First-principles data

CuPt3Fe2 in P4/mmm was studied in r²SCAN + SOC, where its iron orbital moment m_orb for S ∥ c equals 0.067 μ_B, its copper orbital moment m_orb for S ∥ c equals 0.001 μ_B, its orbital moment per Fe atom (M ∥ a) equals 0.060 μ_B and its orbital moment per Cu atom (M ∥ a) equals -0.013 μ_B. Within r²SCAN, Na2ZnPO5H in P21/c (T = 300 K) is found to have a 4ph percentage of the scattering rate of heat-carrying modes of 12 and a percentage of κ_lat carried by phonon coherences of 31. Within r²SCAN + SOC, holes in Y2Te4O11 in C2/c is found to have a maximum power factor per unit relaxation time (PF/τ) at 600 K of 10 ×10¹⁰ W/(m K² s). Within r²SCAN, TlDy2 in Pmmn is found to have a ΔE_hull of 19 meV/atom. Within r²SCAN + SOC, Ni3Co6MoTi2 in R3m is found to have an anisotropy constant K of -0.13 MJ/m³ and an anisotropy energy E_ani of -0.019 meV per magnetic atom. Within r²SCAN + SOC, electrons as charge carriers in SnScAuTe3 in P21/m (remark: The undoped crystal's own electrons and holes change the coefficient by 10 μV/K or more up to 10¹⁸ per cm³ at 300 K, up to 10¹⁹ at 600 K and up to 10²⁰ at 900 K, and the second set's often at heavier doping and lower temperature too. Those values, of which some even have their sign reversed, hang on the gap, and on giving electrons and holes the same relaxation time. r2SCAN usually makes a gap too narrow) is found to have a thermopower S with 1e+19 carriers/cm³ at 900 K of 0 μV K⁻¹. Within r²SCAN, Al5AuRh4 in P4/mmm is found to have an electric field gradient (EFG) Vzz at gold nuclei of 7.21 ×10²¹ V/m², a (Vxx − Vyy)/Vzz at the Au site of 0.00, an unsigned quadrupole coupling constant (QCC) of Au of 95.3 MHz and a highest Au NQR frequency of 47.7 MHz. A vanadium antisite on the Mg site in VMgBiO5 in P21/c was studied in r²SCAN with HSE06 band edges (remark: further charges may be stable), where its zero-phonon energy for electron capture at a centre of charge +2 equals 2.37 eV, its reorganization energy for electron capture by the q = +2 defect equals 0.79 eV, its average phonon energy ⟨ħω⟩ for electron trapping at a defect of charge +2 equals 74 meV, its S (Huang–Rhys, lower bound) for e⁻ capture at q = +2 equals 10.7, its classical energy barrier to non-radiative electron capture by the defect in charge state +2 equals 0.79 eV and its emission peak energy for radiative electron capture in charge state +2 equals 1.58 eV. TiMgSc2 in P4/mmm was studied in r²SCAN + SOC, where its anisotropy constant K equals 0.017 MJ/m³ and its anisotropy energy E_ani equals 0.0093 meV per magnetic atom. Y2C3N6 in R-3c (T = 300 K) was studied in r²SCAN, where its lattice thermal conductivity along the a axis within a single 100 nm grain equals 2.9 W m-1 K-1, its single-grain lattice thermal conductivity κl (b axis, 100 nm grain) equals 2.9 W m-1 K-1 and its phonon thermal conductivity in the c direction inside one 100 nm grain equals 4.4 W m-1 K-1. Within HSE, F_Se in TeSe in P1 (1a position with (x, y, z) = (0.5, 0.23, 0.68)) is found to have a (1+/0) charge transition level above the VBM of 0.52 eV, a (1+/0) charge transition level below the CBM of 0.50 eV, a (0/1-) charge transition level above the VBM of 0.57 eV and a (0/1-) charge transition level below the CBM of 0.45 eV. Within r²SCAN, BaCa(CO3)2 in P21/m (at 300 K) is found to have a phonon thermal conductivity (κph) of 1.5 W m-1 K-1, a lattice thermal conductivity without isotope scattering of 1.5 W m-1 K-1, a lattice thermal conductivity κL for 100 nm grains of 1.3 W m-1 K-1, a lattice component of thermal diffusivity of 0.74 mm²/s and a heat-capacity-weighted anharmonic linewidth-to-frequency ratio in percent of 3.9. AuPd9Cr2 in P4/mmm was studied in r²SCAN, where its electric field gradient (EFG) Vzz at gold nuclei equals 2.30 ×10²¹ V/m² and its (Vxx − Vyy)/Vzz at the Au site equals 0.00. Within r²SCAN+rVV10, P3121 GaAsO4(01-12)/P3121 GeO2(10-11) is found to have an ideal work of separation of 1.61 J m⁻² and a dipole-induced potential shift at the interface of 0.03 eV. ZrFeIrIn in F-43m was studied in r²SCAN, where its plasma frequency equals 3.21 eV, its vF,rms equals 4.44 ×10⁵ m/s and its ρλ equals 22.3 ×10⁻¹⁶ Ω m². Within r²SCAN+rVV10 with HSE06 band edges, the Fm-3m PbTe(110)/P63/m Si3N4(10-10) heterointerface (remark: this method missed its lab check) is found to have an electron barrier from Si3N4 into PbTe of -4.11 eV. Ti3NiS6 in P-31c was studied in r²SCAN + SOC, where its anisotropy constant K equals 0.012 MJ/m³ and its anisotropy energy E_ani equals 0.012 meV per magnetic atom. PbBi2Te4 on ZrSeS was studied in r²SCAN+rVV10 with HSE06 band edges, where its electron barrier from ZrSeS into PbBi2Te4 equals -0.281 eV. Within r²SCAN+rVV10 shifted to the HSE06 gap, Hg3BrF in Imm2 is found to have a direct absorption onset at α = 10 μm⁻¹ of 2.75 eV and a coefficient of direct absorption for 589 nm light of 8.0 per μm. Cu2GaAlSe2S2 in C2 was studied in r²SCAN, where its polaron-renormalized hole effective mass equals 0.99 mₑ. Within HSE, Cr on Si's site in amorphous Si3N4 (mean over sites) (remark: this method missed its lab check in oxides; a learned potential made the glass; only 1 of 6 sites gave a value) is found to have a vertical trap level above the valence band edge for q = +1 → +2 of -0.29 eV and a vertical trap depth below the conduction band edge for q = +1 → +2 of 4.48 eV. Within r²SCAN, the 193Ir Mössbauer spectrum of Cu2PtIr in R-3m is found to have an Ir quadrupole splitting of 0.82 mm/s, an electric field gradient (EFG) Vzz at iridium nuclei of 5.32 ×10²¹ V/m² and a (Vxx − Vyy)/Vzz at the Ir site of 0.00. EuPb2S3 in P-3m1 was studied in r²SCAN+rVV10, where its spin polarization at EF equals 99 %. Within r²SCAN, IrMgLiCl6 in P-31c is found to have an electric field gradient (EFG) Vzz at iridium nuclei of -0.55 ×10²¹ V/m², a (Vxx − Vyy)/Vzz at the Ir site of 0.00, an unsigned quadrupole coupling constant (QCC) of Ir of 10.9 MHz and a highest Ir NQR frequency of 5.44 MHz.